DFT results

Rb2TeCl4Br2 in I4/mmm
functional: PBEsol
remark: without LO-TO splitting
top zone-centre optical mode: 270 1/cm

Al2InAgO4 in P-6m2
functional: MACE-MPA-0 (machine-learned potential)
remark: without LO-TO splitting
top zone-centre optical mode: 639 1/cm

InGa4Sb5 in Cm
functional: MACE-MPA-0 (machine-learned potential)
remark: without LO-TO splitting
top zone-centre optical mode: 198 1/cm

AlCoRuV in P4mm
functional: PET-OMat-S (machine-learned potential)
remark: without LO-TO splitting
top zone-centre optical mode: 384 1/cm

ZrYSbO6 in P312
functional: PBEsol
remark: without LO-TO splitting
top zone-centre optical mode: 652 1/cm

PdFe4Hf in F-43m
functional: PET-OMat-S (machine-learned potential)
remark: without LO-TO splitting
top zone-centre optical mode: 331 1/cm

Sr3Bi2 in R-3
functional: PET-MAD-S 1.6 (machine-learned potential)
remark: without LO-TO splitting
top zone-centre optical mode: 143 1/cm

PbAuLa in P63mc, +0.75% [1-100]/[0001] shear strain
functional: MACE-MPA-0 (machine-learned potential)
remark: without LO-TO splitting
top zone-centre optical mode: 121 1/cm